DFT results

According to SevenNet-0 (machine-learned potential), FeInO3 (R32) has a bulk modulus B of 165 GPa.